Within PBE+D3(BJ), Bi2TeI in R-3m (+0.75% biaxial strain in the (0001) plane) is found to have a total energy per atom referenced to zero strain of 0.604 meV per atom and a mean in-plane stress σ_∥ (positive = tensile) of 0.359 GPa.
Within SevenNet-0+D3(BJ) (machine-learned potential), InGaAl₂O₆ in R3, No. 146 (under uniaxial strain of +1.5% in the [112̄0] direction) is found to have a total energy per atom referenced to zero strain of 1.841 meV per atom and a tension-positive uniaxial stress of 4.035 GPa.
Pb3Si5 in Amm2 (+3.6% shear strain between [001] and [010]) was studied in PET-OMAD-S (machine-learned potential), where its total energy per atom referenced to zero strain equals 2.282 meV per atom and its shear component of the stress tensor equals 0.786 GPa.
CdHgSSe in R3m, No. 160 (under uniaxial strain of -0.5% in the [0001] direction) was studied in r²SCAN, where its total energy per atom referenced to zero strain equals 0.157 meV per atom and its tension-positive uniaxial stress equals -0.306 GPa.
CaSO4 in F-43m (+1% uniaxial strain along [001], other dimensions held) was studied in GGA-PBEsol, where its total energy per atom referenced to zero strain equals 0.172 meV per atom and its tension-positive uniaxial stress equals 0.512 GPa.
Within GGA-PBEsol, Cu₃VSeS₃ in R3m, No. 160 ((0001) plane strained biaxially by +2.25%, remaining dimensions unchanged) is found to have a total energy per atom referenced to zero strain of 5.602 meV per atom and a mean in-plane stress σ_∥ (positive = tensile) of 2.189 GPa.
Within GGA-PBE, Ge₃Si₃N₈ in Pm, No. 6 ((001) plane strained biaxially by +1.6%) is found to have a total energy per atom referenced to zero strain of 6.823 meV per atom and a mean in-plane stress σ_∥ (positive = tensile) of 5.925 GPa.
Within r²SCAN, MgZnSi₂O₆ in R3, No. 146 (under uniaxial strain of -2.4% in the [112̄0] direction) is found to have a total energy per atom referenced to zero strain of 6.153 meV per atom and a tension-positive uniaxial stress of -9.223 GPa.
Within PET-OMat-S (machine-learned potential), HfNbGe2Si2 in C2 (+1% uniaxial strain along [010], other dimensions held) is found to have a total energy per atom referenced to zero strain of 1.103 meV per atom and a tension-positive uniaxial stress of 2.110 GPa.
Within SevenNet-l3i5+D3(BJ) (machine-learned potential), 2H-WSe₂ ((0001) plane strained biaxially by +0.5%) is found to have a total energy per atom referenced to zero strain of 0.691 meV per atom and a mean in-plane stress σ_∥ (positive = tensile) of 1.088 GPa.
Within PET-OMat-S (machine-learned potential), GeSi7 in R3m (+1.5% uniaxial strain along [0001]) is found to have a total energy per atom referenced to zero strain of 2.345 meV per atom and a tension-positive uniaxial stress of 2.430 GPa.
PdNiGe₂ in P2₁/m, No. 11 ((001) plane strained biaxially by -0.5%) was studied in PET-MAD-S 1.6 (machine-learned potential), where its total energy per atom referenced to zero strain equals 0.415 meV per atom and its mean in-plane stress σ_∥ (positive = tensile) equals -0.905 GPa.